First-principles data

Formula	Space group	System	Theory	Result
La$_4$Cu$_4$As$_3$P	Imm2, No. 44	at 3 GPa	r2SCAN	near-Fermi-level density of states (DOS, window half-width ≈ 0.4 eV) 0.583 states/eV per atom
TaMo$_4$Se$_{10}$	P1, No. 1	at 1.5 GPa	rev-vdW-DF2	near-Fermi-level density of states (DOS, window half-width ≈ 0.4 eV) 0.349 states/eV per atom
Co$_2$Rh$_4$Ni$_5$	P$\bar{1}$, No. 2	-	rVV10	near-Fermi-level density of states (DOS, window half-width ≈ 0.4 eV) 1.491 states/eV per atom; DOS spin polarization near E$_F$ -19.12 %; maximum local spin moment 1.680 μ_B
WNi$_2$Si$_3$	Pmc2$_1$, No. 26	-	LDA	near-Fermi-level density of states (DOS, window half-width ≈ 0.4 eV) 0.258 states/eV per atom
HfCo$_4$Ge$_6$	I$\bar{4}$2m, No. 121	-	vdW-DF2	near-Fermi-level density of states (DOS, window half-width ≈ 0.4 eV) 0.524 states/eV per atom
ordered NiSe$_{1.5}$S$_{0.5}$	C2/m, No. 12	-	LDA	near-Fermi-level density of states (DOS, window half-width ≈ 0.4 eV) 0.492 states/eV per atom
PbSi7C3Ge5	R3m	-	r2SCAN+SOC	near-Fermi-level density of states (DOS, window half-width ≈ 0.4 eV) 0.087 states/eV per atom
MnRh2WO8	Cmmm	-3.6% biaxial strain in the (100) plane	revTPSS	near-Fermi-level density of states (DOS, window half-width ≈ 0.4 eV) 0.362 states/eV per atom; DOS spin polarization near E$_F$ 6.60 %; maximum local spin moment 2.603 μ_B